DFT results

Within MACE-MPA-0 (machine-learned potential), Mn2PAs (Pmn21) (+3% biaxial strain in the (001) plane) is found to have an energy relative to the unstrained cell of 13.77 meV/atom and a mean in-plane stress, positive in tension of 5.239 GPa.
Within PET-OMAD-S+D3(BJ) (machine-learned potential), TlGaSeTe (P3m1, No. 156) is found to have a lowest optical phonon at the zone centre (negative if imaginary) of 19.81 cm⁻¹.